First-principles data

crystal & space group & system & theory & defect formation enthalpy ΔH_f [eV] \\
\hline
Cd2ZnSSe2 & P3m1 & neutral H interstitial, 36-atom cell, from the pure elements & PET-MAD-S 1.6 (machine-learned potential) & 1.39 \\